Calculated properties

H loss from Si₂H₆* to form SiH₃SiH₂* and H* on the Si-terminated (111) facet of C54-type TiSi₂ already bearing 5.9 I adatoms per nm², simulation cell of 1.36 nm² in the surface plane | rev-vdW-DF2 (remark: the layer has a lower arrangement that the search missed; the surface itself rearranges; the layer rearranges into a higher form than its reference, and a lower one may exist) | silicon-hydrogen distance in the activated complex (bond being broken) 1.84 Å | abs(ν_imag) at the TS, rigid slab 448 1/cm | total net Bader charge of the adsorbed species in the TS geometry -0.23 e | zero-point energy correction to the forward activation energy -0.08 eV
SiH₃CH₃* → SiH₂CH₃* + H* on the Si-terminated CoSi₂(111) surface with 5.4 CH₃/nm² preadsorbed, simulation cell of 1.12 nm² in the surface plane | rev-vdW-DF2 (remark: the surface itself rearranges; DFT didn't follow the whole path) | silicon-hydrogen distance in the activated complex (bond being broken) 1.54 Å | abs(ν_imag) at the TS, rigid slab 17 1/cm | total net Bader charge of the adsorbed species in the TS geometry 0.00 e | zero-point energy correction to the forward activation energy -0.02 eV
surface reaction Si₃H₈* + I* ⟶ SiH₃SiH₂SiH₂* + HI* over Si-terminated Mo₃Si(110) with 5.9 nm⁻² of preadsorbed I, simulation cell of 1.35 nm² in the surface plane | rev-vdW-DF2 (remark: the layer rearranges into a higher form than its reference, and a lower one may exist) | silicon-hydrogen distance in the activated complex (bond being broken) 2.37 Å | TS H···I distance (bond formation) 1.72 Å | abs(ν_imag) at the TS, rigid slab 10 1/cm | total net Bader charge of the adsorbed species in the TS geometry 0.03 e | zero-point energy correction to the forward activation energy -0.06 eV
SiH₂Cl₂* dissociating to SiHCl₂* + H* on Ni/Si-terminated NiSi(111) at 1.3 iPr-amd/nm², 1.54 nm² cell, iPr-amd: N,N'-diisopropylacetamidinate | rev-vdW-DF2 (remark: the saddle is mainly another motion than the bond's breaking) | silicon-hydrogen distance in the activated complex (bond being broken) 1.53 Å | abs(ν_imag) at the TS, rigid slab 45 1/cm | total net Bader charge of the adsorbed species in the TS geometry -0.15 e | zero-point energy correction to the forward activation energy -0.02 eV
Si₃H₈* + F* → SiH₃SiH₂SiH₂* + HF* over the Mo/Si-terminated (110) face of tetragonal MoSi₂ | rev-vdW-DF2 | silicon-hydrogen distance in the activated complex (bond being broken) 1.95 Å | TS H···F distance (bond formation) 1.28 Å | abs(ν_imag) at the TS, rigid slab 1138 1/cm | total net Bader charge of the adsorbed species in the TS geometry -1.04 e | zero-point energy correction to the forward activation energy -0.11 eV